DFT results

formula  space group  case  theory  calculated band gap [eV]
Br8MgPb2Zn  C2/m  -1.5% uniaxial deformation along [010]  B1WC  3.49
rhodium monoboride  I41md  -  rev-vdW-DF2  0.00
Cl6InLi2Na  R3  fixed Li2AgInCl6 cell  MN15-L  4.79
yttrium oxytelluride  I4/mmm  2.5 GPa  DD-RSH-CAM  1.90
Ba3BN3  P4/mmm  -  r²SCAN0  2.19
Ge2NbTi3  I4mm  -  r2SCAN meta-GGA  0.00
HfZrRh2Sb2  R3m  -  GW (G0W0@r²SCAN)  1.72
ordered MgS0.5Te0.5  P3m1  -  GW (G0W0@r²SCAN)  3.16